Calculated properties

Compound, System, Functional, Remark, ¹⁷O isotropic hyperfine coupling constant [MHz], ¹⁷O hyperfine coupling A_xx (smallest-magnitude principal value) [MHz], ¹⁷O hyperfine principal value (intermediate in magnitude) [MHz], Principal ¹⁷O hyperfine coupling constant of largest magnitude [MHz]
am-InGaZnO₄, "O atom (neighbours Ga at 1.85 Å (which has 3 O), Zn at 1.91 Å (3 O), Zn at 1.98 Å (4 O); 2.87 Å from the defect) at an O vacancy holding one H (charge 0; as H on metal; the missing O was bonded to 2 Ga and 2 Zn; nearest metals Zn at 1.7 Å, Zn at 2.0 Å, Ga at 2.2 Å, Ga at 2.4 Å and Zn at 3.4 Å)", HSE06 on r2SCAN geometries, not checked against measurements; a learned potential made the glass; this form is never the stable one in HSE06, -49.0, -37.8, -37.8, -71.4